Formula, Symmetry, System, Theory, Remark, Cleaving energy [J m⁻²]
hexagonal SnO₂, "P6₃mc, hexagonal", "2D slab, 1 layer", rev-vdW-DF2, -, 0.31
rhombohedral graphite (C), R-3m, "sheet, 4 layers", rev-vdW-DF2, -, 0.39
CdCl2-type CoCl₂, -, "2D slab, 5 layers", DFT (LDA), -, 0.24
1T-PtSe₂, "P3̄m1, trigonal", "2D slab, 1 layer", rev-vdW-DF2, -, 0.38
CdI2-type MgI₂, -, "2D slab, 4 layers", CHGNet 0.3.0+D3(BJ) (machine-learned potential), -, 0.28
CdI2-type HfSe₂, -, "2D slab, 1 layer", CHGNet 0.3.0+D3(BJ) (machine-learned potential), -, 0.44
In2SeS, R3m, "sheet, 1 layer", PET-OMat-S+D3(BJ) (machine-learned potential), -, 0.30
tetragonal PbMgO₂, "P4mm, tetragonal", "2D slab, 4 layers", PBE+D3(BJ), -, 0.39
Janus PtSSe, P3m1, "sheet, 1 layer", optB88-vdW, -, 0.50
rhombohedral Tl₂O, "R3̄m, rhombohedral", "2D slab, 1 layer", PBE+D3(BJ), -, 0.40
trigonal AlScSe₃, "P3m1, trigonal", "2D slab, 1 layer", DFT (LDA), -, 0.27
monoclinic Ni₂CuI₆, "C2/m, monoclinic", "2D slab, 1 layer", r²SCAN+rVV10, not the ground state; doubtful: it includes the strain energy of another functional's geometry, 0.24